DFT results

With DFT-r2SCAN, we obtain for an O atom (neighbours Ga at 1.87 Å (which has 4 O), Zn at 1.97 Å (4 O), Zn at 2.04 Å (4 O), Zn at 2.16 Å (3 O); 2.62 Å from the defect) at an O vacancy holding two H (charge 0; as two H on metals; the missing O was bonded to 3 In and 1 Zn; nearest metals In at 1.8 Å, Zn at 2.0 Å, In at 2.2 Å, In at 2.6 Å and Ga at 3.5 Å) in glassy InGaZnO4 (remark: not checked against measurements; a learned potential made the glass; includes a lasting rearrangement of the glass; with the core hole its sign may differ) an initial-state O 1s binding-energy shift (relative to its element's mean in the defect-free film) of 0.63 eV and an initial-state O 1s binding-energy shift (relative to the same atom without the defect) of -0.37 eV.